| compound | symmetry | functional | volume-specific absorption cross-section σ_abs/V of a small sphere in H₂O (400–700 nm) [μm²/μm³] | volume-specific absorption cross-section σ_abs/V of a small sphere in H₂O (700–1350 nm) [μm²/μm³] |
|---|---|---|---|---|
| monoclinic SnPtMg₃ | C2/m, #12 | r²SCAN | 14 | 5.5 |